TMS-functionalized α-cristobalite SiO2(101) with 2.4 O-TMS and 2.4 OH per nm², B atom (bonded to 3 F, and to O of the surface) of intact adsorbed BF3, areal coverage of 0.61 per square nanometer by PBEsol ΔSCF on r2SCAN+rVV10 geometries (remark: its lab check passed, but had no case like this; one of several forms of this termination) => core-level B 1s binding energy (from the vacuum level of the adsorbate-free surface, calibrated to one measured line) 199.82 eV